Simulation summary

Formula & System & Theory & Remark & Result \\
\hline
bare TiN(100) & Mo(CO)6 adsorbed on a full inhibitor layer of benzaldehyde (bound by benzaldehyde → benzaldehyde*; 2.2 per nm²), 1.78 nm² cell, gas at 10 Pa & transition-state theory on rev-vdW-DF2//r²SCAN+rVV10 & not checked against measurements; its electronic state is in doubt; with estimated vibrations & log10 θ$_{mol}$,eq (fractional, non-reactive) at 250 °C -9.0 \\
clean Co(0001) surface & reaction Hf(NMe2)4 → C8H23HfN4* + H* (by C-H scission; Hf(NMe2)4 = tetrakis(dimethylamido)hafnium) at a full inhibitor layer of butanal (bound by butanal → C4H7O* + ½ H2; 6.1 per nm²), 1.47 nm² supercell, gas pressure 10 Pa & transition-state theory on rev-vdW-DF2//r²SCAN+rVV10 & not checked against measurements; a structure isn't fully relaxed; from a constrained structure, not a true saddle; the inhibitors move aside, over an unknown barrier; with estimated vibrations & Arrhenius activation energy of the surface reaction starting from the adsorbed state at 250 °C 5.38 eV; lg(k/s⁻¹) for the reaction starting from the adsorbed state, 250 °C -41.9; log10 of the reactive sticking probability at 250 °C -57.2 \\
β-Si3N4(0001) with 6.0 OH and 6.0 NH per nm², carrying the product of O-H* + Ru(acac)2(CO)2 → O-Ru(acac)(CO)2* + Hacac & reaction Ru(acac)(CO)2* + H2 → RuH(CO)2* + Hacac, surface cell area 1.50 nm² & r²SCAN+rVV10 & the precursor's own reaction is doubtful; the slab has a lower form & d$_{TS}$(H–O) of the bond formed in the reaction 1.27 angstrom; d$_{TS}$(Ru–H) of the bond formed in the reaction 1.68 angstrom; H-H distance at the transition state, for a bond that the reaction breaks 1.09 angstrom; Ru-O interatomic distance at the TS geometry (shorter of two bonds broken in the reaction) 2.09 angstrom; ruthenium–oxygen distance in the transition state for the longer of the two such bonds broken in the reaction 2.25 angstrom; lower limit of the transition-state imaginary frequency 1127 cm^-1 \\
clean, unfunctionalized surface of amorphous Al$_{2}$O$_{3}$ & reaction Ru(tmm)(CO)3 → RuC7H6O3* (in which its C bonds to the surface's O; Ru(tmm)(CO)3 = tricarbonyl(trimethylenemethane)ruthenium), 1.11 nm² supercell, gas pressure 10 Pa & transition-state theory on rev-vdW-DF2//r²SCAN+rVV10 & this method missed its lab check on sticking probabilities; one patch of a glass that a learned potential made; the adsorbed molecule has a nearly broken bond; the product can fall back, so it assumes a further step that takes 1 s; with estimated vibrations & log10(r$_{net}$ / s⁻¹) per site at 150 °C, competing reactions neglected -3.8; log10(r$_{net}$ / s⁻¹) per site at 250 °C, competing reactions neglected -5.9; log10(r$_{net}$ / s⁻¹) per site at 350 °C, competing reactions neglected -7.3; log10(r$_{net}$ / s⁻¹) per site at 450 °C, competing reactions neglected -8.3 \\
amorphous SiO$_{2}$ with a methylated surface, used as a model of SiOCH, having 2.8 Si-CH$_{3}$ and 1.4 OH per square nanometer & bis(hexafluoroacetylacetonato)copper adsorbed, surface cell area 2.90 nm² & r²SCAN+rVV10 & one patch of a glass that a learned potential made; the slab may have a lower form & μ$_{cell}$(after adsorption) − μ$_{cell}$(before adsorption), positive for the positive end outward -0.11 e Å; zero-point energy correction to the adsorption energy 0.02 eV; ΔS$_{ads}$^harm at 250 °C, 1 bar -212 J/(mol K) \\
disordered RuO$_{2}$/Ru(0001) with 3.8 OH nm⁻², a stand-in for ruthenium's native oxide & reaction O-H* + Hf(NEtMe)4 → O-Hf(NEtMe)3* + HNEtMe (Hf(NEtMe)4 = tetrakis(ethylmethylamido)hafnium), surface cell area 1.57 nm² & r²SCAN+rVV10 & not checked against measurements; its electronic state is in doubt; one patch of a glass that a learned potential made & reaction energy to the adsorbed products, relative to the separated reactants -3.26 eV; product desorption energy 1.58 eV \\
clean TiC (100) facet & reaction Hf(NMe2)4 → Hf(NMe2)3* + NMe2* (Hf(NMe2)4 = tetrakis(dimethylamido)hafnium), 1.21 nm² supercell, gas pressure 10 Pa & transition-state theory on rev-vdW-DF2//r²SCAN+rVV10 & this method missed its lab check on sticking probabilities; crowded by its periodic images; the product can fall back, so it assumes a further step that takes 1 s & log10(r$_{net}$ / s⁻¹) per site at 150 °C, competing reactions neglected -3.4; log10(r$_{net}$ / s⁻¹) per site at 250 °C, competing reactions neglected -2.8; log10(r$_{net}$ / s⁻¹) per site at 350 °C, competing reactions neglected -4.3; log10(r$_{net}$ / s⁻¹) per site at 450 °C, competing reactions neglected -6.4 \\
clean Ru(0001) surface & reaction [C12H28NSi]* + HfCl4 → Cl* + [C12H28NSi]HfCl3* at a full inhibitor layer of (dimethylamino)dimethyl(octyl)silane (bound by SiMe2(nOct)(NMe2) → SiC12H28N* + ½ H2; 1.9 per nm²), surface cell area 1.57 nm² & r²SCAN+rVV10 & not checked against measurements; an unconfirmed saddle & transition-state energy relative to the separated reactants 0.44 eV; transition-state energy relative to the adsorbed state 1.03 eV \\
bare Cu(111) & reaction Ru(PhEt)(Et-chd) → Ru(Et-chd)* + PhEt* (Ru(PhEt)(Et-chd) = (1-ethyl-1,4-cyclohexadiene)(ethylbenzene)ruthenium) at a full inhibitor layer of aniline (bound by aniline → C6H6N* + ½ H2; 5.4 per nm²), 1.48 nm² cell & r²SCAN+rVV10 & not checked against measurements; a higher saddle may lie on the way; a surface atom is drawn up, over an unknown barrier; from a constrained structure, not a true saddle & transition-state energy relative to the separated reactants 2.21 eV; transition-state energy relative to the adsorbed state 2.90 eV; change in transition-state energy due to the inhibitor (inhibited − uninhibited, most favorable site on each) 2.66 eV \\
Cu2O(100) with 5.6 bridging OH per nm² (a model of copper's native oxide), carrying the product of O-H* + Ru(dmpd)2 → O-Ru(dmpd)* + Hdmpd & H2 adsorbed, 1.43 nm² supercell, gas pressure 10 Pa & transition-state theory on rev-vdW-DF2//r²SCAN+rVV10 & not checked against measurements; a bond of the adsorbed molecule is much longer than in the gas; the precursor's own reaction is doubtful; the reference surface relaxed to a lower form & log10 θ$_{mol}$,eq (fractional, non-reactive) at 250 °C -10.3 \\
H-passivated Ge(100)-2×1 with each dimer atom bonded to one H & reaction Ge-H* + SiCl4 → Ge-Cl* + SiHCl3, 1.28 nm² supercell, gas pressure 10 Pa & transition-state theory on r²SCAN+rVV10 & this method missed its lab check on sticking probabilities & log10(r$_{net}$ / s⁻¹) per site at 150 °C, competing reactions neglected -14.4; log10(r$_{net}$ / s⁻¹) per site at 250 °C, competing reactions neglected -11.5; log10(r$_{net}$ / s⁻¹) per site at 350 °C, competing reactions neglected -9.6; log10(r$_{net}$ / s⁻¹) per site at 450 °C, competing reactions neglected -8.2 \\
wurtzite CoO(0001) with 5.7 bridging OH per nm² (a model of cobalt's native oxide) & bis(ethylbenzene)molybdenum adsorbed, 1.40 nm² cell & r²SCAN+rVV10 & not checked against measurements & ΔE$_{ads}$ for the molecularly adsorbed state (negative = stable) -1.12 eV \\